| compound | space group | case | experimental value | method | remark | result |
|---|---|---|---|---|---|---|
| (201) CaBr₄ surface | C2/m, No. 12 | - | - | r2SCAN | - | surface energy per unit area 0.12 J m-2 |
| BeZnO₂ | Pna2₁, No. 33 | temperature: 300 | - | r2SCAN | - | maximum directional lattice thermal conductivity at 300 K from the Boltzmann transport equation with r2SCAN 24.08 W m-1 K-1; direction-averaged phonon thermal conductivity of the isotopically pure crystal at 300 K from the Boltzmann transport equation with r2SCAN 24.06 W m-1 K-1; Γ_4ph/Γ_total of heat-carrying phonons at 300 K (r2SCAN, BTE) 4.0 %; r2SCAN BTE mean free path Λ_50 at 50% thermal conductivity accumulation at 300 K 201.9 nm; lattice thermal conductivity κ_a at 300 K from r2SCAN BTE calculations 20.73 W m-1 K-1; κ_L along b at 300 K (r2SCAN, phonon BTE) 23.94 W m-1 K-1 |
| In₂CuCa | Cmcm, No. 63 | - | - | r²SCAN, for the best-conducting or the mean polarisation | above a zero of ε1 at 1.25 eV that is too damped to count | lowest plasmon energy for the electric field along the most conductive direction or averaged over directions 11.79 eV |
| chalcopyrite silver gallium telluride | - | - | - | r2SCAN | - | maximum zone-center phonon frequency without the nonanalytic correction 201 1/cm; position of the strongest Raman peak between 120 and 400 cm⁻¹ 126 1/cm; Raman scattering efficiency of the strongest peak in the 120–400 cm⁻¹ range 17584.2 10⁻⁹ per cm and steradian; integrated intensity of the strongest Raman peak between 120 and 400 cm⁻¹ relative to the whole spectrum 70 %; total Raman efficiency S_tot in the 120–400 cm⁻¹ window without LO lines 22472.5 10⁻⁹ per cm and steradian |
| Nb₂Sb₂₄O₄₁ | P222, No. 16 | - | - | HSE06 | - | calculated energy gap 2.90 eV |
| Zr5O2 | C2/c | - | - | r2SCAN | - | ω_p,mid/ω_p,max (principal values) 0.74; solar absorptance of a flat surface 46 %; daylight transmittance at a film thickness of 10 nm 23 %; −ε′/ε″ (633 nm) 0.00; reflectance R at λ = 633 nm 50 %; polarised reflectance contrast ΔR at 633 nm 4 points |
| Mn2ScO5 | Cmcm | - | - | Meep, on r²SCAN | - | contrast of the reticle's dense line/space pattern 99.7 %; mask's best-focus shift between two pitches 6.9 nm |
| CdCaSe₂ | P4/nmm, No. 129 | - | - | r²SCAN+rVV10 | - | bulk elastic modulus 61 GPa |
| erbium iron borate | R32, No. 155 | - | - | r²SCAN+U | - | ρ 4.77 g/cm³; energy relative to competing phases 23 meV atom⁻¹ |
| (311) Ta₈CN₇ surface | Fm3̄m, No. 225 | - | - | r2SCAN | perhaps lowered by a distortion | surface energy per unit area 1.51 J m-2 |
| Nb₂ScC₃ | P3̄m1, No. 164 | - | - | r2SCAN | - | shear elastic modulus 194 GPa; Young's modulus of elasticity 465 GPa |
| (010) orthorhombic zinc tin nitride surface | Pna2₁, No. 33 | - | - | r2SCAN | - | surface energy per unit area 1.63 J m-2 |
| SnZnY | P6₃/mmc, No. 194 | - | - | r²SCAN+rVV10 | - | spin polarization of the current (negative for minority spin) 0.00 %; rms Fermi velocity 6.31 10⁵ m/s; smallest principal plasma frequency 4.10 eV; resistivity–mean free path product 16.2 10⁻¹⁶ Ω m²; ρλ along the best axis 12.2 10⁻¹⁶ Ω m²; resistivity × electron MFP, worst axis 19.3 10⁻¹⁶ Ω m² |
| scheelite-type yttrium orthovanadate | - | - | YVO4 (zircon, I41/amd): density = 4.21 g/cm³ | r2SCAN | - | ρ 4.78 g/cm³; energy relative to competing phases 24 meV atom⁻¹; cohesive energy 6.63 eV atom⁻¹ |
| (211) AuCu3-type In₃Sc surface | Pm3̄m, No. 221 | - | - | r2SCAN | - | work function Φ 3.96 eV |
| MgAl2SiN4 | I-42m | - | - | r²SCAN with the gap of HSE06, with independent particles | - | n_max at 1550 nm 2.03 |
| MoLuSi | Pnma, No. 62 | - | - | r2SCAN | - | V/N 18.0 Å³/atom |
| (211) lanthanum cobalt manganite surface | C2/m, No. 12 | - | - | r2SCAN | - | ionization potential (IP) 4.91 eV |
| BiLi₅S₄ | P2/m, No. 10 | - | - | r²SCAN+D4 | - | V/N 17.9 Å³/atom |
| cubic perovskite NbBaO₃ | - | - | - | r2SCAN | - | polarised reflectance contrast ΔR at 633 nm 0 points; a* − b* 35.6 |
| Si | Ia-3 | - | density = 2.559 g/cm³ (Si-III (gamma), cubic, metastable, after pressure release) | r2SCAN | - | ρ 2.54 g/cm³; energy relative to competing phases 187 meV atom⁻¹; DOS at E_F 0.04 per eV per atom |
| W₃Nb₅Na₃K₅O₂₄ | P1, No. 1 | - | - | G0W0@r²SCAN | - | G0W0 band narrowing at the Fermi level (r2SCAN starting point) 2 %; occupied bandwidth from G₀W₀ on top of r²SCAN 1.04 eV; quasiparticle residue Z_F at the Fermi surface in G₀W₀ starting from r2SCAN 0.645 |
| CuBi₂Se₃Cl | P2₁/m, No. 11 | - | - | r²SCAN+rVV10 | - | V/N 25.2 Å³/atom |
| B20 iron germanide | P2₁3, No. 198 | - | - | r2SCAN | - | ρ 8.10 g/cm³; energy relative to competing phases 164 meV atom⁻¹; cohesive energy 4.16 eV atom⁻¹; DOS at E_F 0.30 per eV per atom |